pyrite platinum dinitride
functional: r²SCAN
⟨V_Bader⟩(Pt): 12.6 Å3
⟨V_Bader⟩(N): 7.7 Å3

strontium nickel silicide Sr2NiSi3 (space group Pmm2)
functional: r²SCAN
⟨V_Bader⟩(Sr): 19.3 Å3
⟨V_Bader⟩(Ni): 20.6 Å3
⟨V_Bader⟩(Si): 24.6 Å3

Mn-Pt-Zn compound MnPt4Zn5 (space group Pmma)
functional: r²SCAN
⟨V_Bader⟩(Mn): 12.3 Å3
⟨V_Bader⟩(Pt): 18.7 Å3
⟨V_Bader⟩(Zn): 11.0 Å3

YMn2Si (space group R3m)
functional: r²SCAN
⟨V_Bader⟩(Y): 16.7 Å3
⟨V_Bader⟩(Mn): 17.1 Å3
⟨V_Bader⟩(Si): 23.0 Å3

sodium gallium hydride NaGaH3 (space group P2_1/c)
functional: r²SCAN
⟨V_Bader⟩(Na): 10.2 Å3
⟨V_Bader⟩(Ga): 19.6 Å3
⟨V_Bader⟩(H): 13.7 Å3

LiBrO4·H2O (space group C2/c)
functional: r²SCAN
⟨V_Bader⟩(Li): 3.2 Å3
⟨V_Bader⟩(H): 2.1 Å3
⟨V_Bader⟩(Br): 9.2 Å3
⟨V_Bader⟩(O): 16.3 Å3

Sr-Au-In compound SrAuIn5 (space group P4/mmm)
functional: r²SCAN
⟨V_Bader⟩(Sr): 18.9 Å3
⟨V_Bader⟩(Au): 26.6 Å3
⟨V_Bader⟩(In): 27.4 Å3

Hf-Zr-Al compound Hf6ZrAl (space group Amm2)
functional: r²SCAN
⟨V_Bader⟩(Hf): 21.6 Å3
⟨V_Bader⟩(Zr): 19.5 Å3
⟨V_Bader⟩(Al): 23.0 Å3

Cr-Co-Ir compound CrCoIr6 (space group P4/mmm)
functional: r²SCAN
⟨V_Bader⟩(Cr): 8.7 Å3
⟨V_Bader⟩(Co): 9.3 Å3
⟨V_Bader⟩(Ir): 15.2 Å3

C8H9NO6 (space group P-1)
functional: r2SCAN+rVV10
⟨V_Bader⟩(C): 8.0 Å3
⟨V_Bader⟩(H): 4.0 Å3
⟨V_Bader⟩(O): 16.2 Å3
⟨V_Bader⟩(N): 13.8 Å3

La-Rh-Al compound La2RhAl3 (space group P6_3/mmc)
functional: r²SCAN
⟨V_Bader⟩(La): 22.7 Å3
⟨V_Bader⟩(Rh): 28.8 Å3
⟨V_Bader⟩(Al): 17.7 Å3

actinium molybdenum oxide Ac5Mo2O12 (space group C2/m)
functional: r2SCAN+U
⟨V_Bader⟩(Ac): 22.5 Å3
⟨V_Bader⟩(Mo): 10.4 Å3
⟨V_Bader⟩(O): 15.7 Å3

scandium tungsten ruthenium boride Sc2WRu5B2 (space group P4/mbm)
functional: r²SCAN
⟨V_Bader⟩(Sc): 9.7 Å3
⟨V_Bader⟩(W): 14.4 Å3
⟨V_Bader⟩(Ru): 16.8 Å3
⟨V_Bader⟩(B): 8.0 Å3

K2SnTeO6 (space group R3)
functional: r²SCAN
⟨V_Bader⟩(K): 18.8 Å3
⟨V_Bader⟩(Sn): 10.5 Å3
⟨V_Bader⟩(Te): 8.9 Å3
⟨V_Bader⟩(O): 16.1 Å3

C15 HfZn2
functional: r²SCAN
⟨V_Bader⟩(Hf): 16.9 Å3
⟨V_Bader⟩(Zn): 15.7 Å3

Sr-Ca-Al compound SrCaAl (space group C2/m)
functional: r²SCAN
⟨V_Bader⟩(Sr): 27.3 Å3
⟨V_Bader⟩(Ca): 39.0 Å3
⟨V_Bader⟩(Al): 47.4 Å3

magnesium beryllium tin arsenide MgBeSn2As4 (space group I-4)
functional: r2SCAN+rVV10
⟨V_Bader⟩(Mg): 6.9 Å3
⟨V_Bader⟩(Be): 2.8 Å3
⟨V_Bader⟩(Sn): 24.6 Å3
⟨V_Bader⟩(As): 34.4 Å3

magnesium indium nitride Mg3InN (space group Pm-3m)
functional: r²SCAN
⟨V_Bader⟩(Mg): 6.0 Å3
⟨V_Bader⟩(In): 43.8 Å3
⟨V_Bader⟩(N): 21.1 Å3

MgCdS2 (space group R-3m)
functional: r²SCAN
⟨V_Bader⟩(Mg): 5.8 Å3
⟨V_Bader⟩(Cd): 16.0 Å3
⟨V_Bader⟩(S): 27.1 Å3

C13H9IN2O6 (space group P-1)
functional: r2SCAN+rVV10
⟨V_Bader⟩(C): 9.2 Å3
⟨V_Bader⟩(H): 4.7 Å3
⟨V_Bader⟩(O): 17.0 Å3
⟨V_Bader⟩(N): 9.8 Å3
⟨V_Bader⟩(I): 41.7 Å3

rubidium potassium silver phosphide Rb2KAg3P2 (space group R-3m)
functional: r2SCAN+rVV10
⟨V_Bader⟩(Rb): 27.0 Å3
⟨V_Bader⟩(K): 24.6 Å3
⟨V_Bader⟩(Ag): 24.9 Å3
⟨V_Bader⟩(P): 33.3 Å3

C7H11Cl4N2Sb (space group C2/c)
functional: r2SCAN+rVV10
⟨V_Bader⟩(N): 12.2 Å3
⟨V_Bader⟩(H): 5.7 Å3
⟨V_Bader⟩(Sb): 19.6 Å3
⟨V_Bader⟩(C): 9.6 Å3
⟨V_Bader⟩(Cl): 32.9 Å3

CuAlAt4 (space group I-4)
functional: r2SCAN+rVV10
⟨V_Bader⟩(Cu): 18.1 Å3
⟨V_Bader⟩(Al): 8.6 Å3
⟨V_Bader⟩(At): 51.0 Å3

Cu-Al compound Cu2Al (space group Cmcm)
functional: r²SCAN
⟨V_Bader⟩(Cu): 14.7 Å3
⟨V_Bader⟩(Al): 7.5 Å3

ordered NiIn0.2Al0.8 (space group P4/mmm)
functional: r²SCAN
⟨V_Bader⟩(Ni): 16.9 Å3
⟨V_Bader⟩(In): 16.2 Å3
⟨V_Bader⟩(Al): 5.9 Å3

HoHg2 (space group P6/mmm)
functional: r²SCAN
⟨V_Bader⟩(Ho): 17.8 Å3
⟨V_Bader⟩(Hg): 26.1 Å3

indium titanium niobium oxide InTiNbO6 (space group P-31c)
functional: r²SCAN
⟨V_Bader⟩(In): 11.8 Å3
⟨V_Bader⟩(Ti): 6.8 Å3
⟨V_Bader⟩(Nb): 8.8 Å3
⟨V_Bader⟩(O): 12.9 Å3

strontium palladium gallium silicide Sr2Pd3Ga4Si (space group P-4m2)
functional: r²SCAN
⟨V_Bader⟩(Sr): 18.3 Å3
⟨V_Bader⟩(Pd): 23.4 Å3
⟨V_Bader⟩(Ga): 17.5 Å3
⟨V_Bader⟩(Si): 21.3 Å3

KAu2AsS4 (space group I222)
functional: r2SCAN+rVV10
⟨V_Bader⟩(K): 22.1 Å3
⟨V_Bader⟩(Au): 27.2 Å3
⟨V_Bader⟩(As): 14.4 Å3
⟨V_Bader⟩(S): 27.6 Å3

In-Ga-Sn compound In12Ga2Sn5 (space group C2/m)
functional: r²SCAN
⟨V_Bader⟩(In): 26.6 Å3
⟨V_Bader⟩(Ga): 20.3 Å3
⟨V_Bader⟩(Sn): 29.8 Å3

γ-diindium trisulfide
functional: r2SCAN+rVV10
⟨V_Bader⟩(In): 15.5 Å3
⟨V_Bader⟩(S): 27.4 Å3

yttrium scandium manganese silicide YScMn2Si2 (space group P4mm)
functional: r²SCAN
⟨V_Bader⟩(Y): 16.3 Å3
⟨V_Bader⟩(Sc): 12.8 Å3
⟨V_Bader⟩(Mn): 13.7 Å3
⟨V_Bader⟩(Si): 25.9 Å3